First-principles data

| Crystal | Space group | System | Theory | Remark | Result |
|---|---|---|---|---|---|
| Co2CuAl3 | P4/mmm | -0.75% biaxial strain in the (100) plane | r2SCAN+rVV10 | - | D(E) averaged from about 0.2 eV below to about 0.2 eV above E_F 0.371 states/eV per atom; elastic strain energy 1.267 meV atom⁻¹; mean in-plane normal stress in the tension-positive convention -2.337 GPa |
| NbV4Au5 | P4/mmm | - | DFT-r2SCAN | - | D(E) averaged from about 0.2 eV below to about 0.2 eV above E_F 1.071 states/eV per atom |
| ZrHf3Si3Ge | Pm, no. 6 | - | DFT-r2SCAN | - | D(E) averaged from about 0.2 eV below to about 0.2 eV above E_F 0.257 states/eV per atom |
| Pt2Se3 | R-3m | -2% biaxial strain in the (0001) plane | BEEF-vdW | - | D(E) averaged from about 0.2 eV below to about 0.2 eV above E_F 0.246 states/eV per atom; elastic strain energy 8.547 meV atom⁻¹; mean in-plane normal stress in the tension-positive convention -3.021 GPa |
| Sc3GeN | Pm-3m, no. 221 | at a pressure of 3 GPa | DFT-PBEsol | - | D(E) averaged from about 0.2 eV below to about 0.2 eV above E_F 0.549 states/eV per atom |
| Hf5ZrO3 | R3, no. 146 | - | DFT-HSE06 | - | D(E) averaged from about 0.2 eV below to about 0.2 eV above E_F 0.189 states/eV per atom |
| SrY3Mg4 | P4/mmm | - | HISS | - | D(E) averaged from about 0.2 eV below to about 0.2 eV above E_F 0.801 states/eV per atom |
| ZnSn2Se3 | Immm | - | DFT-r2SCAN | - | D(E) averaged from about 0.2 eV below to about 0.2 eV above E_F 0.084 states/eV per atom |
| Mn2RuAuSb2 | P-4m2 | +3% uniaxial strain along [110] | DFT-HSE06 | - | D(E) averaged from about 0.2 eV below to about 0.2 eV above E_F 0.370 states/eV per atom; spin polarization near the Fermi level 6.43 %; maximum local spin moment 4.241 μ_B |
| V2Pd3Pt3 | Fmmm | - | DFT-HSE06 | - | D(E) averaged from about 0.2 eV below to about 0.2 eV above E_F 0.476 states/eV per atom; spin polarization near the Fermi level 32.74 %; arithmetic mean of the Voigt and Reuss shear moduli 97.47 GPa; Young's modulus (Voigt–Reuss–Hill average) 252.4 GPa; maximum local spin moment 1.983 μ_B; Poisson's ratio from the Hill-averaged bulk and shear moduli 0.295 |
| ε-TaN | P-62m, no. 189 | +2% [1-100] uniaxial strain | DFT-PBEsol | doubtful: the average over energy may be far from the value at the Fermi level itself, and can even change the other way | D(E) averaged from about 0.2 eV below to about 0.2 eV above E_F 0.102 states/eV per atom |
| TiMoAl6 | C2/m, no. 12 | - | WC | - | D(E) averaged from about 0.2 eV below to about 0.2 eV above E_F 0.246 states/eV per atom |
| TaV2Si6 | C222 | - | DFT-PBEsol | - | D(E) averaged from about 0.2 eV below to about 0.2 eV above E_F 0.492 states/eV per atom |
| TaWIr3Co3 | Amm2, no. 38 | at a pressure of 20 GPa | v2-sregTM | - | D(E) averaged from about 0.2 eV below to about 0.2 eV above E_F 0.492 states/eV per atom; spin polarization near the Fermi level 10.32 %; maximum local spin moment 0.841 μ_B |
| SnGe3S4 | Pmmm | - | DFT-PBEsol | - | D(E) averaged from about 0.2 eV below to about 0.2 eV above E_F 0.038 states/eV per atom |
| MnCu3 | Pm-3m, no. 221 | - | WC | not the ground state | D(E) averaged from about 0.2 eV below to about 0.2 eV above E_F 0.726 states/eV per atom; Fermi-surface average of v_F 3.210 10⁵ m/s; spin polarization near the Fermi level -70.16 %; maximum local spin moment 3.476 μ_B |